First-principles data

AgTeSe4(010) surface (space group No. 13), 7.9 Å film
functional: hybrid DFT (HSE06)
density of states N(E) averaged over approximately EF ± 0.2 eV: 0.275 states/eV per atom

Hf2IrSi2, (100) film, about 8 Å thick (on the ordered crystal's own axes), with Ru for the outermost Ir
functional: vdW-DF2
density of states N(E) averaged over approximately EF ± 0.2 eV: 0.627 states/eV per atom

Y3Cu2Zn4, (001) slab, about 8 Å thick (on the ordered crystal's own axes), with Lu for the outermost Y
functional: DFT (PBEsol)
density of states N(E) averaged over approximately EF ± 0.2 eV: 0.908 states/eV per atom

VRh3 (space group Pm-3m), (111) surface, 4.3 Å film
functional: r2SCAN+D3(BJ)
density of states N(E) averaged over approximately EF ± 0.2 eV: 1.303 states/eV per atom

Hf2MoPd (space group P4/mmm), (110) surface, 4.7 Å film
functional: HISS
density of states N(E) averaged over approximately EF ± 0.2 eV: 0.765 states/eV per atom

Zr4C2TeSe (space group No. 187)
functional: hybrid DFT (HSE06)
density of states N(E) averaged over approximately EF ± 0.2 eV: 0.179 states/eV per atom

AuGeP2 (space group I-42d), (110) surface, 5.9 Å film
functional: r2SCAN+SOC
density of states N(E) averaged over approximately EF ± 0.2 eV: 0.597 states/eV per atom

CaMg4Au2(001) surface (space group No. 136), 6.7 Å film
functional: DFT (PBEsol)
remark: doubtful
density of states N(E) averaged over approximately EF ± 0.2 eV: 0.558 states/eV per atom

TiNiAl2(110) surface (space group No. 123), 8.0 Å film
functional: hybrid DFT (HSE06)
density of states N(E) averaged over approximately EF ± 0.2 eV: 0.475 states/eV per atom

Pd2PtGe2(010) surface (space group No. 36), 13.6 Å film
functional: rev-vdW-DF2
density of states N(E) averaged over approximately EF ± 0.2 eV: 0.264 states/eV per atom

CaYIr, (110) slab, about 7 Å thick, with Mg for the outermost Ca
functional: vdW-DF2
density of states N(E) averaged over approximately EF ± 0.2 eV: 0.494 states/eV per atom

SrPdAuSn2 (space group P4/nmm)
functional: HSEsol
density of states N(E) averaged over approximately EF ± 0.2 eV: 0.345 states/eV per atom

W3RuIr2(101) surface (space group No. 123), 8.0 Å film
functional: TM
density of states N(E) averaged over approximately EF ± 0.2 eV: 0.934 states/eV per atom

Ag5Cu3(100) surface (space group No. 12), 13.5 Å film
functional: DFT (PBEsol)
density of states N(E) averaged over approximately EF ± 0.2 eV: 0.323 states/eV per atom

Ir2PdGa3(101) surface (space group No. 123), 5.6 Å film
functional: hybrid DFT (HSE06)
density of states N(E) averaged over approximately EF ± 0.2 eV: 0.302 states/eV per atom

NaNiO2 (space group P21/c), (010) surface, 4.5 Å film
functional: DFT (PBEsol)
density of states N(E) averaged over approximately EF ± 0.2 eV: 0.443 states/eV per atom
spin polarisation near the Fermi level: -32.16 %
maximum atom-resolved spin moment: 0.791 μB

CaNi4Sb2(001) surface (space group No. 136), 9.8 Å film
functional: optB88-vdW
density of states N(E) averaged over approximately EF ± 0.2 eV: 0.986 states/eV per atom

Ca2Ag(100) surface (space group No. 139), 7.3 Å film
functional: r2SCAN+SOC
remark: doubtful
density of states N(E) averaged over approximately EF ± 0.2 eV: 0.895 states/eV per atom

ScTiGe4(010) surface (space group No. 38), 3.7 Å film
functional: hybrid DFT (HSE06)
density of states N(E) averaged over approximately EF ± 0.2 eV: 0.313 states/eV per atom

Ti4Nb3Pt2(10-10) surface (space group No. 164), 7.7 Å film
functional: AM05
density of states N(E) averaged over approximately EF ± 0.2 eV: 0.975 states/eV per atom

Mg2Sc2Ir4B (space group No. 139)
functional: DFT (r2SCAN)
density of states N(E) averaged over approximately EF ± 0.2 eV: 0.246 states/eV per atom

Pd2Ni (space group No. 139)
functional: DFT (PBEsol)
density of states N(E) averaged over approximately EF ± 0.2 eV: 1.507 states/eV per atom
Fermi-surface average of vF: 2.920 10⁵ m/s
spin polarisation near the Fermi level: -70.98 %
maximum atom-resolved spin moment: 0.909 μB

Ca2LaZn3(110) surface (space group No. 123), 10.2 Å film
functional: r2SCAN+SOC
density of states N(E) averaged over approximately EF ± 0.2 eV: 0.858 states/eV per atom

PdAuCuSn2(11-20) surface (space group No. 156), 4.4 Å film
functional: N12
remark: doubtful
density of states N(E) averaged over approximately EF ± 0.2 eV: 0.474 states/eV per atom